First-principles data

crystal, space group, system, method, remark, result
α-cristobalite SiO2(101) with a single-silanol density of 4.9 nm⁻², -, "band of the O-H stretch of OH bonded to Si (mixed with the O-H stretch of weakly hydrogen-bonded OH bonded to Si; the lower in wavenumber of 2 such; one mode per cell) at the reacting site before the step La-O-H* + HfCl4 → La-O-HfCl3* + HCl (earlier: LaCp3 binds at O-H and loses Cp as CpH, then H2O replaces the grafted group's Cp with OH, releasing CpH (twice)), supercell cross-section 1.6 nm²", GGA-PBEsol, "other bonds also changed, which the equation doesn't show", mean bond distance of the stretching bonds 0.976 Å
monoclinic HfO2, P21/c, "In on Hf's site next to La on Hf's site, charge -1, spin 1/2, about C1 symmetry, nucleus: In with 6 O at 2.08 to 2.26 Å, part of the defect, 2.69 Å from the atom with the most spin", r²SCAN on HSE06 geometries, this charge is never the stable one, ¹¹⁵In nuclear quadrupole coupling constant -82.6 MHz; Voronoi spin population of the atom -0.005 electrons